First-principles data

formula; symmetry; theory; result
Ta2AgGa5; P4/mmm; r2SCAN meta-GGA; mean atomic volume 16 Å^3/atom
NbCuZn2; Cmmm; r2SCAN meta-GGA; calculated energy gap 0.0 eV
Mg3Sr3As4P2; P-62m; MACE-MPA-0 (machine-learned potential); enthalpy of formation -0.8 eV atom⁻¹
GaAl3N3Sb; P3m1; BEEF-vdW; enthalpy of formation -0.9 eV atom⁻¹